Simulation summary

CsRbLi2Hg2S4 [Cmm2] by r2SCAN+D3(BJ)-ATM => mean electron effective mass 0.58 electron masses
Ca2NF [Fd-3m] by GGA-PBEsol => mean electron effective mass 0.44 electron masses
FrNa3I4 [Cmmm] by r2SCAN+D3(BJ)-ATM => mean electron effective mass 0.32 electron masses
Ga6Si5 [R-3c] by r2SCAN+D3(BJ)-ATM => mean electron effective mass 0.18 electron masses
Ag3In2GaO6 [C2/m] by DFT-LDA => mean electron effective mass 0.33 electron masses
Mg5CdS2Se2Te2 [P1] by r²SCAN => mean electron effective mass 0.22 electron masses
tetragonal ordered GaAs0.8Sb0.2 [I-4, no. 82] by r²SCAN => mean electron effective mass 0.04 electron masses
rhombohedral CdZn3S3Se [R3m, no. 160] by mBJ => mean electron effective mass 0.25 electron masses
monoclinic InAlPSb [Pm, no. 6] by revTPSS (remark: doubtful: the gap is so narrow that the bands may be inverted) => mean electron effective mass 0.09 electron masses
monoclinic Mg2Si2GeO8 [C2, no. 5] by AM05 => mean electron effective mass 0.44 electron masses
rhombohedral B7NP6 [R3, no. 146] by GFN1-xTB (tight binding) => mean electron effective mass 0.58 electron masses
monoclinic CsRb3AuICl2 [Pm, no. 6] by GGA-PBEsol (remark: doubtful) => mean electron effective mass 0.79 electron masses
monoclinic CdHgZn4Se2Te4 [C2, no. 5] by GGA-PBEsol => mean electron effective mass 0.05 electron masses
Cs2HgSe [Fm-3m] by mBEEF => mean electron effective mass 0.39 electron masses
LiScBr4 [P2/m] by rVV10 (remark: doubtful) => mean electron effective mass 1.25 electron masses
tetragonal ZnHfN2 (zinc hafnium nitride) [I-42d, no. 122] by DFT-LDA => mean electron effective mass 0.59 electron masses